DFT results

According to r2SCAN, a Ga atom (bonded to 4 O; 3.61 Å from the defect) at an O vacancy (charge +2; the missing O was bonded to 3 In and 1 Ga; nearest metals Ga at 2.1 Å, In at 2.3 Å, In at 2.6 Å, In at 2.6 Å and Ga at 3.3 Å) in amorphous InGaZnO4 of low density (5.53 g/cm³) (remark: not checked against measurements; a learned potential made the glass; includes a lasting rearrangement of the glass; without the cell's charged background, about 0.2 eV higher per unit of positive charge; with the core hole its sign may differ) has an initial-state ΔBE(Ga 1s) vs. the Ga mean in the defect-free film of 0.37 eV and an initial-state Ga 1s core-level binding energy shift relative to the same atom in the defect-free structure of 0.70 eV.